{"formula": "O vacancy near the o-Hf0.5Zr0.5O2(100)/a-SiO2 interface", "case": "within a-SiO2, 4.4 Å beyond interface 1, first shell of 2 Si", "xc": "TASK", "remark": "one site in one model; a metastable level in HSE06; not converged with the cell's size; the same calculation in HSE06 missed its lab check", "transition level above valence band of orthorhombic Hf0.5Zr0.5O2 (+2/+1) [eV]": 3.69}